Simulation summary

At the DFT-r2SCAN level, BaCaSn2O6 (space group Pmn21) shows a volume of 13.4 Å3/atom.